Computed values

crystal & case & method & remark & min. d(Zr–Ti), adsorbate Zr to surface Ti [Å] & min. d(Cl–Ti), adsorbate Cl to surface Ti [Å] & largest Zr-Cl bond length change upon adsorption [Å] \\
\hline
ZrCl4 adsorbed on bare TiN(111), ending in Ti & coverage 1.08 per nm², intact & r2SCAN+rVV10 & partly dissociated, with a bond stretched by over 18%; may include a change of the slab's magnetic state; the slab's magnetism is unchecked; the slab's magnetism is probably much exaggerated; at best metastable, as a reacted form is lower in r2SCAN+rVV10 & 2.55 & 2.46 & 0.497 \\